Calculated properties

HSE predicts that a substitutional copper dopant (Cu_Si) in silicon-I (charge +1, spin 1, about C3v symmetry, nucleus: Si with 3 Si at 2.35 to 2.36 Å and 1 Cu at 2.42 Å, 2.42 Å from the atom with the most spin) (remark: the ground state is unsure; rough, as it's sensitive to the k-mesh; the isotropic part lacks core polarization) has a ²⁹Si A-tensor principal component of least magnitude of -4.54 MHz, a median-magnitude eigenvalue of A(²⁹Si) of -4.54 MHz and a silicon-29 hyperfine interaction along the principal axis of strongest coupling of -9.97 MHz.

r²SCAN gives an O atom (neighbours Ga at 1.82 Å (which has 4 O), Zn at 1.92 Å (4 O), In at 2.05 Å (5 O)) in amorphous InGaZnO4 of low density (4.75 g/cm³) (defect-free, quenched sample 3) (remark: not checked against measurements; a learned potential made the glass) a ΔEB(O 1s, initial state) with respect to the pristine-film O average of -0.14 eV.

ωB97M-V//ωB97X-D3(BJ) gives gaseous MoFCl5 (name: pentachlorofluoromolybdenum) (remark: not checked against measurements; far from the other functionals) a VEA of 4.89 eV, an adiabatic electron affinity (EA_a) of 5.16 eV and an anion vertical detachment energy of 5.30 eV.

r2SCAN on r2SCAN+rVV10 geometries predicts that the clean (0001) surface of hexagonal La2O3 has an out-of-plane ε∞ in the middle of a thin slab of 4.4.

one-shot HSE06 on r2SCAN+rVV10 orbitals and geometries gives a slab model of the orthorhombic Pca21 HfO2 (010) surface (free-standing, 5 cation layers) (polar axis [001], no adsorbates) (remark: not checked against measurements; it may have no barrier to the lower form; only metastable; the k-mesh can miss a band edge) an ionization energy of the surface with the higher vacuum level of 8.18 eV, an ionisation potential referenced to the lower of the two faces' vacuum levels of 8.12 eV, a χ (face with higher E_vac) of 2.92 eV, an EA (lower-vacuum-level face) of 2.85 eV and a calculated VBM–CBM gap (counting any surface states) of 5.26 eV.

RPBE//rev-vdW-DF2 gives ZrBr2 adsorbed on Si-terminated ZrSi2(021) (axes c < a < b) (remark: the same calculation in rev-vdW-DF2 missed its lab check) a formation energy (reference species: Zr(s), HBr(g), H2(g)) of -3.92 eV.

B2GP-PLYP-D3(BJ)//ωB97X-D3(BJ) gives the gas-phase dissociative ionization e⁻ + IrI4 → IrI3⁺ + I + 2 e⁻ (remark: not checked against measurements; includes a large, rough spin-orbit shift; a ground state's spin is unsure) an Eth (thermochemical, 0 K) of 10.07 eV.

r2SCAN+rVV10 gives the reaction Mo(C6H6)2 → C12H11Mo* + H* (by C-H scission) at a full inhibitor layer of butanethiol (bound by BuSH → C4H9* + S* + ½ H2; 2.7 per nm²) on clean (110) facet of W (cell footprint 1.48 nm²) (remark: not checked against measurements; from a constrained structure, not a true saddle; the inhibitors move aside, over an unknown barrier; the top may be a constrained point on the way into the layer; the true top may be higher) a reaction barrier from the adsorbed state of 2.26 eV.

r²SCAN predicts that a boron interstitial (B_i) in rutile magnesium fluoride (remark: the spin is unsure; a lower state may be missing) has a number of unpaired electrons per defect of charge +3 of 0.0, a number of unpaired electrons per defect of charge +2 of 1, a number of unpaired electrons per defect of charge +1 of 0.0, a number of unpaired electrons per defect of charge 0 of 1, a number of unpaired electrons per defect of charge -1 of 2 and a B site-projected magnetic moment inside the PAW augmentation sphere, defect charge +2 of 0.40 Bohr magnetons.

r²SCAN predicts that L12 Al3Lu (Pm-3m) (remark: not checked against measurements) has an open-sheet share of the Fermi surface area of 65 % and a fraction of the total Fermi surface area in closed electron pockets of 34 %.

r2SCAN on rescaled RPBE geometries gives a boron interstitial (B_i) in cobalt (Co) (#194) (ferromagnetic, most stable site, B next to 6 Co, B taken from α-rhombohedral B) (remark: the same calculation in RPBE missed its lab check on heats of solution; this functional tends to overestimate metals' moments) a solution energy E_sol excluding zero-point energy of 0.91 eV.

RPBE + harmonic transition-state theory on rescaled r2SCAN geometries and vibrations gives B migration by the interstitial mechanism in TiC (Fm-3m) (remark: not checked against measurements; most of the impurity would be trapped at vacancies, so a measured diffusivity would be lower) a log10 diffusivity (m²/s, T = 100 °C) of -24.1, a log10 diffusivity (m²/s, T = 400 °C) of -16.1, a log10 diffusivity (m²/s, T = 800 °C) of -12.5, an effective activation energy of diffusivity, −kB d(ln D)/d(1/T), at 400 °C of 1.31 eV and a log₁₀[D₀/(m² s⁻¹)] at 400 °C of -6.3.